At the r²SCAN level, Ga impurity in nickel silicide Ni₃Si [Pm-3m] (chemical-potential range limited by precipitation of the pure elements or by vacancies forming spontaneously, without other compounds as competing phases) (remark: not checked against measurements) shows an equilibrium activation energy of diffusion as an interstitial, from its most stable site (Ni-rich) of 5.65 eV and an equilibrium activation energy of diffusion as an interstitial, from its most stable site (Si-rich) of 4.93 eV. At the harmonic transition-state theory on optB88-vdW//rev-vdW-DF2 level, HCOOH* → CHOH* + O* on Ir(111) with 2.5 Me-amd per nm² (1.61 nm² cell, Me-amd: N,N'-dimethylacetamidinate) (remark: the same calculation in rev-vdW-DF2 missed its lab check on clean surfaces' barriers; any barrier to entering the layer is left out) shows a log10 of the reaction probability per collision from the gas (300 °C, if the layer doesn't block it) of -5.4. At the r²SCAN level, a Zn atom (bonded to 5 O; 3.76 Å from the defect) at an O vacancy (charge +2; the missing O was bonded to 2 In, 1 Ga and 1 Zn; nearest metals In at 2.3 Å, In at 2.6 Å, Zn at 2.7 Å, Ga at 2.7 Å and In at 3.4 Å) in amorphous In-Ga-Zn oxide (In:Ga:Zn = 2:3:1) (remark: such values missed their lab check; a learned potential made the glass) shows a quadrupole coupling C_Q of ⁶⁷Zn of 27.0 MHz and a field-gradient asymmetry η of 0.87. At the r2SCAN+rVV10 level, an interstitial Au atom in antimonselite (Sb₂Se₃) (remark: this charge state isn't settled) shows a distance from the Au atom to its nearest neighbour, Se (charge +1) of 2.39 Å and a distance from the Au atom to its nearest neighbour, Se (charge -1) of 2.68 Å. At the r2SCAN+rVV10 level, the etch step *RuCl3 + *Cl → RuCl4(g) (the Ru is an adatom, and takes Cl from the terrace) on Ru(10-10) with 1.1 Cl/nm² on the terrace (0.92 nm² supercell) (remark: r2SCAN+rVV10's magnetism here may be an artefact) shows a Bader charge of the reacting Cl atom at the transition state of -0.49 e. At the r²SCAN level, interfacial diffusion of Sb at the Ru(0001)/TiN(111) coincidence interface with Ti-terminated TiN (16:13 surface unit cells, twist angle 13.9°, in-plane strain in TiN of 0.3% and 0.3%) (remark: this method missed its lab check; an idealized interface) shows an energy of the substitutional Sb above the most stable state of Sb there of 0.00 eV and an energy of the pair of substitutional Sb and a vacancy on Ru sites above the most stable state of Sb there of 1.31 eV. According to rev-vdW-DF2//r2SCAN+rVV10, the ligand transfer Cl* + Zn(CH3)2 → CH3* + ZnCl(CH3), which hands CH3 to a top Hf atom (originally bonded to 4 O and 3 Cl) on Cl-terminated m-HfO₂(-111) (9.2 Cl nm⁻²) (1.31 nm² supercell) (remark: r2SCAN+rVV10 missed its lab check on barriers; includes the strain of a crowded layer) has an activation barrier (from the adsorbed state) of 1.03 eV and a transition-state energy (relative to the separated reactants) of 0.72 eV. According to r2SCAN with HSE06 band edges, a substitutional I dopant in diamond (C) (at the chemical-potential limit giving the lowest formation energy, Δμ(I) = -1.06 eV, Δμ(C) = 0.12 eV (elemental references)) (remark: not checked against measurements) has a formation energy with Fermi level at valence band top (charge +1) of 21.94 eV, a formation energy with Fermi level at valence band top (charge 0) of 25.28 eV and a formation energy with Fermi level in mid gap of 24.59 eV. According to r2SCAN on HSE06 geometries, a Mn dopant on a Zr site in monoclinic ZrO₂ (charge -2, spin 5/2, about C1 symmetry, nucleus: Mn with 7 O at 2.09 to 2.45 Å, part of the defect and with the most spin) (remark: not checked against measurements) has a quadrupole coupling eQVzz/h of ⁵⁵Mn of 17.7 MHz. According to HSE06 on r2SCAN geometries, an O atom (neighbours Ga at 1.83 Å (which has 4 O), Ga at 1.94 Å (5 O), Ga at 1.96 Å (4 O); 2.61 Å from the defect) at an O vacancy holding two H (charge 0; as two H on metals; the missing O was bonded to 3 Ga; nearest metals Ga at 1.8 Å, Ga at 2.1 Å, Ga at 2.2 Å, Ga at 3.1 Å and Zn at 3.4 Å) in amorphous gallium zinc oxide with an atomic Ga:Zn ratio of 5:1 (remark: such values missed their lab check; a learned potential made the glass) has a quadrupole coupling C_Q of ¹⁷O of 5.89 MHz and a field-gradient asymmetry η of 0.53. According to PBEsol, Si substituting for Al at the coincidence interface of Al3Sc(111) with Si-terminated 3C-SiC(111) (1 solute per 1.16 nm², 4:13 surface unit cell match, twist angle 13.9°, SiC strain 4.1% and 4.1%) (remark: the same calculation in r2SCAN missed its lab check; an idealized interface, with no sites tried inside the SiC; the conductor would break within itself first) has a Rice-Wang change in the work of separation per solute atom (negative if embrittling) (solute on the Al3Sc fracture surface) of -0.14 eV. According to HSE06-D3(BJ)//r2SCAN+rVV10 with a ωB97M-V cluster correction, the reaction N-Zr(NH2)(NMe2)2* + NH3 → N-Zr(NH2)2(NMe2)* + HNMe2 (co-reactant's ligand exchange; following N-H* + Zr(NMe2)4 → N-Zr(NMe2)3* + HNMe2 and then N-Zr(NMe2)3* + NH3 → N-Zr(NH2)(NMe2)2* + HNMe2; the grafted Zr is bonded to one NH and one NH2 of the surface) on β-Si₃N₄(0001) surface with 6.0 NH₂/nm² and 6.0 NH/nm² (cell area 1.50 nm²) (remark: not checked against measurements; includes a rearrangement of the surface) has an adsorption energy before reaction (negative if bound) of -0.56 eV. According to r2SCAN on HSE06 geometries, a vanadium dopant on a B site in c-BN (charge state +1, S = 1/2, approximately D_2d symmetry) has a net spin on all the B atoms of 0.08 electrons, a net spin on all the N atoms of 0.00 electrons and a net spin on all the V atoms of 0.92 electrons. At the r2SCAN on HSE06 geometries level, Be on Ga's site next to Zr on Ga's site in beta-Ga2O3 [C2/m] (charge +1, spin 1/2, on the Ga site with 4 O at a mean 1.84 Å and the Ga site with 6 O at a mean 2.00 Å, about C1 symmetry, nucleus: Ga with 6 O at 1.91 to 2.11 Å, 2.11 Å from the atom with the most spin) (remark: the isotropic part lacks core polarization; in a test radical the isotropic part was over 25% off the all-electron value) shows an isotropic ⁶⁹Ga hyperfine coupling a of -46.3 MHz and an axial ⁶⁹Ga hyperfine coupling b (A∥ = a + 2b) of -1.11 MHz. According to HSE06 on r2SCAN geometries, an O atom (bonded to 4 Zn; 3.57 Å from the defect) at an O vacancy (charge 0; the missing O was bonded to 5 Zn; nearest metals Zn at 1.9 Å, Zn at 2.0 Å, Zn at 2.1 Å, Zn at 2.4 Å and Zn at 2.6 Å) in amorphous gallium zinc oxide with an atomic Ga:Zn ratio of 1:5 (remark: such values missed their lab check; a learned potential made the glass) has a quadrupole coupling C_Q of ¹⁷O of 3.08 MHz. At the binary-encounter-Bethe (BEB) theory on G0W0 levels//ωB97X-D3(BJ) level, gaseous WH2Cl3 (name: trichlorodihydridotungsten) (remark: not checked against measurements; a structure keeps a stray imaginary mode) shows a total electron-impact ionization cross section at 10 eV of 0.130 Å², a total electron-impact ionization cross section at 12 eV of 0.506 Å², a total electron-impact ionization cross section at 15 eV of 2.43 Å², a total electron-impact ionization cross section at 20 eV of 6.65 Å², a total electron-impact ionization cross section at 30 eV of 11.9 Å² and a total electron-impact ionization cross section at 50 eV of 15.7 Å². At the r²SCAN level, a Si vacancy near the relaxed Si₀.₅Ge₀.₅(001)/SiO₂ interface (3.3 Å from interface 2 on the Si₀.₅Ge₀.₅ side, at a site with 2 Ge and 2 Si nearest neighbours) (remark: one site in one model; a nearby site is lower; a lower state of another sort isn't counted; the same calculation in HSE06 missed its lab check) shows a transition level above valence band of Si0.5Ge0.5 (-1/-2) of 0.59 eV. According to r2SCAN+rVV10, a Rh dopant on an As site in α-As₂Te₃ (at the 4i position with 6 Te nearest neighbours at 2.87 Å on average) has a Bader charge of the Rh atom (defect charge 0) of -0.10 e. According to RPBE, diffusion of the interstitial Cu along the Σ7 (321)[-111] symmetric tilt grain boundary in rock-salt TiN (remark: not checked against measurements; a path might leave an antisite behind; may depend on the cell's width) has a migration barrier (along [1-45]) of 3.66 eV, a migration barrier in the easiest direction minus the bulk's of 1.13 eV and a migration barrier in the easiest direction minus the bulk's, plus the segregation energy of -4.31 eV. According to LAK on r2SCAN geometries, a Zn atom (bonded to 5 O; to 4 O without the defect; 2.61 Å from the defect) at interstitial H (charge -1; as a hydroxyl; nearest metals In at 2.5 Å, Zn at 2.6 Å, In at 2.7 Å, In at 2.7 Å and Zn at 2.8 Å) in amorphous In-Ga-Zn oxide (In:Ga:Zn = 1:2:1) (remark: such values missed their lab check; a learned potential made the glass; it may ionize in a larger cell; metals trap two of the electrons, and in HSE06 such forms are almost never as stable as charge +1; includes a lasting rearrangement of the glass; the sign means little, as η is near 1) has a quadrupole coupling C_Q of ⁶⁷Zn of -15.7 MHz. At the HSE06 level, migration of the Zr_B–v_B pair in cubic BAs [F-43m] (path: the lowest for long-range travel, charge -2) (remark: not checked against measurements) shows a migration barrier of 2.88 eV. At the rev-vdW-DF2 level, the band of the rock of CH3 bonded to C (mixed with the rock of CH3 bonded to N; C-C stretch of CH3 bonded to C; the highest in wavenumber of 3 such; 3 modes per cell) at the reacting site before the step O-H* + O-Hf(NEtMe)3* → (O)2Hf(NEtMe)2* + HNEtMe (earlier: Hf(NEtMe)4 binds at O-H and loses NEtMe as HNEtMe) on OH-terminated amorphous SiO₂ (4.1 OH nm⁻²) (1.5 nm² surface cell) (remark: not checked against measurements; one small patch, and a learned potential made the glass) shows an infrared intensity (per cell, field normal to the surface) of 2.4 km/mol. According to ωB97M-V/SMD//B3LYP-D4, the cleavage of the Si-N bond in Si(NH₂)₂(OH)-NH₂ (Si3N4 cluster model) by aqueous HF in the presence of H₃PO₄ (with 3 extra water molecules treated explicitly, 1 mol L⁻¹ preassembled etchant, via an associative pathway) (remark: this method missed its lab check; ωB97M-V's Si-N barriers are far below those from measured etch rates) has a gas-phase electronic part of the Gibbs energy barrier at 25 °C of 126.0 kJ/mol, a continuum solvation part of the Gibbs energy barrier at 25 °C of -78.3 kJ/mol, a zero-point part of the Gibbs energy barrier at 25 °C of -3.5 kJ/mol, a thermal enthalpy part of the Gibbs energy barrier at 25 °C of 1.1 kJ/mol and an entropic (-TΔS) part of the Gibbs energy barrier at 25 °C of -2.4 kJ/mol. At the PBEsol level, a 4-atom Sb cluster on hydroxylated α-Al2O3(0001), with 15.3 bridging OH per nm² (lowest form found, unreacted with the surface) (remark: the same calculation in r2SCAN+rVV10 missed its lab check; a cluster changed between flat and heaped in this method; the flat form isn't level) shows a binding energy per atom against isolated adatoms (positive if bound) of 2.10 eV, an energy to detach one atom as an isolated adatom of 3.32 eV, a binding energy per atom against free atoms (positive if bound) of 2.69 eV and an energy to split into adsorbed clusters of 2 and 2 atoms of 2.94 eV. At the DD-PBE0 on HSE06 geometries level, an Al dopant on a Ge site neighboring an Al dopant on a Ge site in rutile GeO₂ [P4₂/mnm] (charge 0, spin 1, about Cs symmetry, nucleus: Ge with 6 O at 1.83 to 1.97 Å, 1.97 Å from the atom with the most spin) shows a quadrupole coupling eQVzz/h of ⁷³Ge of 20.6 MHz and a net spin on the atom (in its Voronoi cell) of -0.008 electrons. At the r2SCAN ΔSCF on r2SCAN+rVV10 geometries level, a C atom (bonded to O and Mo, and to 3 Ta of the surface; one of 4 alike) of intact adsorbed Mo(CO)6 on bare Ta(110) slab (θ = 0.81 nm⁻²) (remark: not checked against measurements) shows a core-level C 1s binding-energy shift (relative to C bonded to O and Mo in gaseous hexacarbonylmolybdenum, after adding the adsorbate-free surface's work function) of -4.34 eV, an initial-state part of the C 1s shift (relative to C bonded to O and Mo in gaseous hexacarbonylmolybdenum, after adding the adsorbate-free surface's work function) of -0.82 eV and a final-state (screening) part of the C 1s shift (relative to C bonded to O and Mo in gaseous hexacarbonylmolybdenum, after adding the adsorbate-free surface's work function) of -3.52 eV. At the optB88-vdW//rev-vdW-DF2 level, loss of N(CH₃)₂ from adsorbed Al(N(CH₃)₂)F, giving AlF* + N(CH₃)₂* on Al-terminated D023-ZrAl₃(110) (remark: this method puts whole depositions too far uphill) shows a reaction energy (each species adsorbed separately) of 0.20 eV. According to ωB97X-D3(BJ), the transition state of the gas-phase ligand exchange TaH3Cp2 + AlCl3 → TaH3CpCl + AlCpCl2 (step 1 of the 2-step singlet mechanism) has a Al-C distance (bond that the reaction forms) of 2.04 Å and a Al-C Mayer bond order (bond that the reaction forms) of 0.68. According to HISS, near-interface V_O, amorphous Al₂O₃ on 1L WSe₂ (2.1 Å from interface 1 on the amorphous Al₂O₃ side, site bound to 3 Al, Fermi energy at the valence band edge of the WSe₂ monolayer, chemical potential from molecular O₂) (remark: one site in one model; not checked against measurements) has a formation energy (charge +1) of 4.72 eV and a formation energy (charge 0) of 6.20 eV. At the rev-vdW-DF2 level, the reaction CHCHCCHCH2CHC* + O* → CCHCH2CHCCHC* + OH* on Pt(111) shows a C-H distance in the transition state (breaking bond) of 1.42 Å, a H-O distance in the transition state (forming bond) of 1.29 Å, a magnitude of the transition state's imaginary frequency (rigid slab) of 1693 cm-1, a net Bader charge on the adsorbate in the transition state of -0.87 e and a zero-point correction to the forward barrier of -0.16 eV. At the B3LYP-D4/C-PCM level, Int-2 in the acidic hydrolytic breaking of the silicon–nitrogen bond of SiF₃–NHBH₂ (cluster model for SiBN) with aqueous H₃O⁺ (3 further explicit waters, etchant at 1 mol/L, associative path; at this point: adduct) shows a Si-N distance (bond to the leaving group) of 1.776 Å. According to binary-encounter-Bethe (BEB) theory on G0W0 levels//ωB97X-D3(BJ), gaseous MoSCl2 (name: dichlorosulfidomolybdenum) (remark: not checked against measurements) has a total electron-impact ionization cross section at 70 eV of 15.6 Å², a total electron-impact ionization cross section at 100 eV of 14.9 Å², a total electron-impact ionization cross section at 200 eV of 11.5 Å², a total electron-impact ionization cross section at 500 eV of 6.57 Å² and a total electron-impact ionization cross section at 1000 eV of 3.94 Å².